Within DFT (r2SCAN), the Y4CN (1 1 0) surface (Imma, orthorhombic) is found to have a γ_surf of 1.0 J/m2.

Within r²SCAN+rVV10, the Ti3NbAl2 (10-13) surface (P-3m1, trigonal) is found to have a γ_surf of 2.4 J/m2.

the inverse spinel Zn2SnO4 (1 0 1) surface (Imma, orthorhombic) was studied in r²SCAN+rVV10, where its γ_surf equals 1.4 J/m2.

the monoclinic Sr2SiO4 (1 0 0) surface was studied in DFT (r2SCAN), where its γ_surf equals 1.0 J/m2.

Within DFT (r2SCAN), the (001) surface of Sr14Nb6O29 (P1) (remark: may be polar) is found to have a γ_surf of 0.8 J/m2.

the SrW2O6 (1 1 1) surface (C2/m, monoclinic) was studied in DFT (r2SCAN), where its γ_surf equals 0.8 J/m2.

the MgBeSn2P4 (1 0 2) surface (I-4, tetragonal) was studied in r²SCAN+rVV10, where its γ_surf equals 1.0 J/m2.

Within DFT (r2SCAN), the (110) surface of ZrTiN2 (P4/mmm) is found to have a γ_surf of 1.4 J/m2.